Calculated properties

Task: estimate the DFT (r2SCAN) result for Al$_{2}$ReO$_{6}$ (space group P-31m).
Answer: G-modulus 171 GPa and elastic modulus (E) 424 GPa